r²SCAN+rVV10 gives monoclinic NaH3 [C2/m] a mean electron effective mass of 0.66 m_e. r²SCAN+rVV10 shifted to the HSE06 gap gives monoclinic AsP3 [Pm] a refractive index at long wavelengths of 3.51, an electronic permittivity of 12.3, a refractive index at 589 nm of 3.68, a birefringence at long wavelengths of 0.662, a birefringence at 589 nm of 0.632 and an onset of direct absorption at 1 per μm of 0.79 eV. r²SCAN+U predicts that monoclinic RaV(PO4)2 [C2/m] has a net magnetic moment of 0.00 μB/atom. r²SCAN+rVV10 shifted to the HSE06 gap predicts that orthorhombic K2LiSrBr5 [Cmc21] has a refractive index at long wavelengths of 1.70, an electronic permittivity of 2.90, a refractive index at 589 nm of 1.73, a birefringence at long wavelengths of 0.012, a birefringence at 589 nm of 0.013 and a Abbe number of 37. r²SCAN predicts that rhombohedral La4CeTh3N8 [R-3m] has a net magnetic moment of 0.00 μB/atom. r²SCAN+rVV10 predicts that triclinic Li2TlPdBr6 [P-1] has a mean electron effective mass of 1.60 m_e. r²SCAN predicts that Y2Ti4Ga3N3 [C2/c] has a formation energy of -1.34 eV/atom. r²SCAN+rVV10 predicts that orthorhombic Rb2NiFeSe4 [Fddd] has a theoretical band gap of 0.05 eV. r²SCAN+rVV10 gives tetragonal Cs2CuCl5 [I4mm] a volume of 31.1 Å³/atom. r²SCAN predicts that monoclinic FePt3Sb8 [P2/m] has an elastic constant (C46) of -3.7 GPa. r²SCAN predicts that orthorhombic KPdHfF7 [Pnna] has a shear modulus of 24.8 GPa, a Young's modulus of 62.7 GPa, a Poisson ratio of 0.26, a density of 5.29 g/cm³, a hydrostatic bulk modulus of 41.9 GPa and a universal anisotropy index of 2.3. r²SCAN gives hexagonal K3YIr2O9 [P63/mmc] a mean field temperature of 527 K, a Curie Weiss temperature of -678 K, a magnon bandwidth of 143 meV and a fastest magnon speed of 79 km/s.